First-principles data

Task: estimate the r2SCAN result for hexagonal ZnIn5 in P-6m2.
Answer: abs. cross section per particle volume (small sphere in water, 400–700 nm) 2.6 μm²/μm³ and abs. cross section per particle volume (small sphere in water, 700–1350 nm) 0.74 μm²/μm³

Task: estimate the r2SCAN result for orthorhombic Mo4N3 in Imm2.
Answer: heat of formation -0.46 eV atom⁻¹

Task: estimate the r2SCAN result for NaCaAlSi2O7 in P21.
Answer: occupation n_3p per Al atom 0.7, DOS-weighted average of E − E_VBM over occupied Al 3p states -3.72 eV, occupation n_3p per Si atom 0.9, DOS-weighted average of E − E_VBM over occupied Si 3p states -3.98 eV, occupation n_2p per O atom 5.2 and DOS-weighted average of E − E_VBM over occupied O 2p states -2.39 eV

Task: estimate the r2SCAN result for hexagonal La2Ru3Al in P63/mmc.
Answer: saturation magnetisation μ_0M_s 0.20 T and Fermi-level spin polarization -12 %

Task: estimate the r2SCAN result for Zr2RhZn in Amm2.
Answer: plasma frequency 2.65 eV, Fermi velocity vF (rms) 2.69 ×10⁵ m/s, ρ0 × λ 20.8 ×10⁻¹⁶ Ω m², plasma frequency along the direction where it is lowest 1.52 eV, highest plasma frequency ωp in any direction 3.55 eV and ρλ along the most favorable axis 12.7 ×10⁻¹⁶ Ω m²

Task: estimate the r2SCAN result for monoclinic LiGd(CO3)2 in C2/c.
Answer: Gd local moment 6.90 μ_B

Task: estimate the r2SCAN result for triclinic Cu6OF11 in P1.
Answer: saturation magnetisation μ_0M_s 0.058 T

Q: What does r2SCAN give for tetragonal Ca2TiNi3As4 in P-4m2?
A: The cell volume per atom is 17.1 A^3/atom.

Q: What does r²SCAN+rVV10 give for monoclinic C23H38N2O in C2?
A: The distance to the convex hull is 92 meV/atom, the cohesive energy (E_coh) is 4.51 eV atom⁻¹ and the density ρ is 1.20 g/cm³.

Q: What does r²SCAN+rVV10 give for triclinic C15H11F2NO in P-1?
A: The cell volume per atom is 9.4 A^3/atom.

Q: What does r2SCAN give for rhombohedral Mg4ZnSn in R-3m?
A: The mean Bader charge on magnesium atoms is 1.42 e, the mean Bader charge on zinc atoms is -2.82 e and the mean Bader charge on tin atoms is -2.85 e.

Task: estimate the r²SCAN+U result for tetragonal LiMgVF6 in P42nm.
Answer: saturation magnetisation μ_0M_s 0.24 T

Q: What does r2SCAN give for Be2SnSiP4 in I-4?
A: The average electron effective mass is 0.38 mₑ.

Q: What does r2SCAN give for Li4NiCuGa2 in P-4m2?
A: The cell volume per atom is 12.8 A^3/atom.

Task: estimate the HSE06 result for orthorhombic La4AsP2N in Cmcm.
Answer: computed energy band gap 0.39 eV

Task: estimate the r²SCAN + SOC result for Rb3K3HgF8 in R-3m.
Answer: valence-band spin splitting 0.00 meV, valence-band linear Rashba/Dresselhaus spin-splitting coefficient 0.00 eV Å, conduction-band spin splitting Δc 0.00 meV and coefficient α of the linear-in-k spin splitting in the conduction band 0.00 eV Å